rhombohedral Sb2Te3 (No. 166), temperature: 600, doping: 21
functional: r²SCAN
inertial (conductivity) effective mass at 10²¹ electrons/cm³ and 600 K: 0.28 m_e
Fermi surface complexity factor at an electron concentration of 10²¹ cm⁻³ and 600 K: 12.4
peak thermoelectric power factor (PF) for electrons along the most favorable axis at 600 K with a constant relaxation time of 10 fs: 77.3 μW/(cm K²)
hole transport effective mass at 600 K and a carrier density of 10²¹ cm⁻³: 0.28 m_e
p-type Fermi surface complexity factor Nv*K* (10²¹ cm⁻³, 600 K): 6.9
maximum p-type power factor along the best axis at 600 K (τ = 10 fs): 59.0 μW/(cm K²)